Crystal & Space group & Method & Remark & Formation energy [eV per atom] \\
\hline
cobalt silver indium antimonide (CoAgInSb) & #31 & TM & doubtful: it includes the strain energy of another functional's geometry & 0.04 \\